Simulation summary

PET-OMat-S (machine-learned potential) run on orthorhombic Fe1 Mn3 Ta4 in Pmmm finished: isotropic shear modulus μ (Hill approximation) = 98.54 GPa, E_Hill = 257.3 GPa, highest Gamma-point phonon wavenumber of the calculated cell = 269.1 cm^-1, VRH Poisson's ratio = 0.306, polycrystalline longitudinal sound velocity = 5.075 km/s, transverse wave speed cT in a polycrystalline solid = 2.685 km/s
PET-OMat-S (machine-learned potential) run on rhombohedral Bi1 Mn1 Ni6 in R-3m, superlattice with a 2 + 2 repeat finished: isotropic shear modulus μ (Hill approximation) = 62.76 GPa, E_Hill = 165.8 GPa, VRH Poisson's ratio = 0.320, polycrystalline longitudinal sound velocity = 4.848 km/s, transverse wave speed cT in a polycrystalline solid = 2.492 km/s, Debye temperature from elastic wave velocities = 356.6 K
PET-OMat-S (machine-learned potential) run on Ru2Co2Cu2AlGa in P4mm, 1 + 1 superlattice finished: isotropic shear modulus μ (Hill approximation) = 61.94 GPa, E_Hill = 166.0 GPa, second-order elastic constant C11 = 189.9 GPa, second-order elastic constant C12 = 159.9 GPa, second-order elastic constant C13 = 158.5 GPa, second-order elastic constant C33 = 230.2 GPa
SevenNet-l3i5 (machine-learned potential) run on cubic In1 Nb6 Sn1 in Pm-3, superlattice with a 1 + 1 repeat finished: isotropic shear modulus μ (Hill approximation) = 42.43 GPa, E_Hill = 117.0 GPa, highest Gamma-point phonon wavenumber of the calculated cell = 190.9 cm^-1, VRH Poisson's ratio = 0.379, polycrystalline longitudinal sound velocity = 5.025 km/s, transverse wave speed cT in a polycrystalline solid = 2.218 km/s
PET-OMat-S (machine-learned potential) run on MoWCo8Pt2 in Pmn21, 2 + 2 superlattice finished: isotropic shear modulus μ (Hill approximation) = 89.67 GPa, E_Hill = 228.8 GPa, VRH Poisson's ratio = 0.276, polycrystalline longitudinal sound velocity = 4.716 km/s, transverse wave speed cT in a polycrystalline solid = 2.623 km/s, Debye temperature from elastic wave velocities = 378.6 K
PET-MAD-S 1.6 (machine-learned potential) run on monoclinic ordered AlSiSb0.5P0.5 in Pc, superlattice with a 2 + 2 repeat finished: isotropic shear modulus μ (Hill approximation) = 41.48 GPa, E_Hill = 104.0 GPa, VRH Poisson's ratio = 0.254, empirical Vickers hardness estimate = 6.264 GPa, polycrystalline longitudinal sound velocity = 6.326 km/s, transverse wave speed cT in a polycrystalline solid = 3.633 km/s
PET-OMat-S (machine-learned potential) run on hexagonal Al1 Sc1 Te2 in P-6m2, superlattice with a 2 + 2 repeat finished: isotropic shear modulus μ (Hill approximation) = 26.84 GPa, E_Hill = 65.53 GPa, highest Gamma-point phonon wavenumber of the calculated cell = 261.2 cm^-1, VRH Poisson's ratio = 0.221, polycrystalline longitudinal sound velocity = 3.808 km/s, transverse wave speed cT in a polycrystalline solid = 2.280 km/s
r2SCAN run on tetragonal As2 Cd1 in I4122 finished: isotropic shear modulus μ (Hill approximation) = 22.30 GPa, E_Hill = 57.42 GPa, second-order elastic constant C11 = 53.10 GPa, second-order elastic constant C12 = 39.05 GPa, second-order elastic constant C13 = 34.32 GPa, second-order elastic constant C33 = 92.74 GPa
PET-MAD-S 1.6 (machine-learned potential) run on LaLuV2O8 in I-4m2, 1 + 1 superlattice finished: isotropic shear modulus μ (Hill approximation) = 39.26 GPa, E_Hill = 105.9 GPa, highest Gamma-point phonon wavenumber of the calculated cell = 865.1 cm^-1, VRH Poisson's ratio = 0.349, polycrystalline longitudinal sound velocity = 5.599 km/s, transverse wave speed cT in a polycrystalline solid = 2.698 km/s
PET-OMat-S (machine-learned potential) run on orthorhombic Ga1 Sn2 Y2 in Immm finished: isotropic shear modulus μ (Hill approximation) = 30.47 GPa, E_Hill = 78.38 GPa, VRH Poisson's ratio = 0.286, polycrystalline longitudinal sound velocity = 4.038 km/s, transverse wave speed cT in a polycrystalline solid = 2.210 km/s, Debye temperature from elastic wave velocities = 248.2 K
PBEsol run on tetragonal ordered NaSr0.5Ca0.5Sb in P-4m2, superlattice with a 1 + 1 repeat finished: isotropic shear modulus μ (Hill approximation) = 15.30 GPa, E_Hill = 38.80 GPa, VRH Poisson's ratio = 0.268, polycrystalline longitudinal sound velocity = 3.783 km/s, transverse wave speed cT in a polycrystalline solid = 2.129 km/s, Debye temperature from elastic wave velocities = 217.2 K
HSE06 run on hexagonal ordered Ba0.5Sr0.5O in P-6m2, superlattice with a 1 + 1 repeat finished: isotropic shear modulus μ (Hill approximation) = 37.20 GPa, E_Hill = 96.75 GPa, VRH Poisson's ratio = 0.300, polycrystalline longitudinal sound velocity = 4.768 km/s, transverse wave speed cT in a polycrystalline solid = 2.547 km/s, Debye temperature from elastic wave velocities = 319.7 K
MACE-MPA-0 (machine-learned potential) run on Ba2SrMgSe2S2 in P2/m, 2 + 2 superlattice finished: isotropic shear modulus μ (Hill approximation) = 21.38 GPa, E_Hill = 55.35 GPa, VRH Poisson's ratio = 0.294, polycrystalline longitudinal sound velocity = 4.157 km/s, transverse wave speed cT in a polycrystalline solid = 2.244 km/s, Debye temperature from elastic wave velocities = 240.7 K
PET-OMat-S+D3(BJ) (machine-learned potential) run on RbCsKCu3P2 in R3m, 1 + 1 superlattice finished: isotropic shear modulus μ (Hill approximation) = 8.94 GPa, E_Hill = 24.13 GPa, highest Gamma-point phonon wavenumber of the calculated cell = 367.4 cm^-1, VRH Poisson's ratio = 0.350, polycrystalline longitudinal sound velocity = 3.018 km/s, transverse wave speed cT in a polycrystalline solid = 1.451 km/s
PET-MAD-S 1.6 (machine-learned potential) run on monoclinic Cu1 In1 S1 Se1 in Pm, superlattice with a 2 + 2 repeat finished: isotropic shear modulus μ (Hill approximation) = 22.91 GPa, E_Hill = 61.39 GPa, VRH Poisson's ratio = 0.340, polycrystalline longitudinal sound velocity = 4.234 km/s, transverse wave speed cT in a polycrystalline solid = 2.085 km/s, Debye temperature from elastic wave velocities = 245.8 K
PET-OMat-S (machine-learned potential) run on tetragonal Co4 Ga1 Mn2 Si1 in P4/nmm, superlattice with a 2 + 2 repeat finished: isotropic shear modulus μ (Hill approximation) = 100.2 GPa, E_Hill = 257.5 GPa, VRH Poisson's ratio = 0.285, polycrystalline longitudinal sound velocity = 6.424 km/s, transverse wave speed cT in a polycrystalline solid = 3.522 km/s, Debye temperature from elastic wave velocities = 519.5 K